Si, substitutional Sn adjacent to a C interstitial (Sn_Si–C_i), charge 0 by r²SCAN (remark: such values missed their lab check; one k-point can split like atoms by about 0.3 eV; the frozen core may make Si's shifts 10 to 20% too large) => initial-state ΔBE(Si 2p) vs. defect-free crystal (single atom at r = 1.2 Å from defect center) 0.18 eV, initial-state ΔBE(Si 2p) vs. defect-free crystal (single atom at r = 1.8 Å from defect center) 0.38 eV, ΔEB(Si 2p) relative to the perfect crystal (initial state, mean of 2 atoms 3.0 Å from the defect centre) -0.14 eV, ΔEB(Si 2p) relative to the perfect crystal (initial state, mean of 2 atoms 3.4 Å from the defect centre) -0.06 eV, ΔEB(Si 2p) relative to the perfect crystal (initial state, mean of 2 atoms 3.6 Å from the defect centre) -0.06 eV, initial-state ΔBE(Si 2p) vs. defect-free crystal (single atom at r = 3.7 Å from defect center) -0.12 eV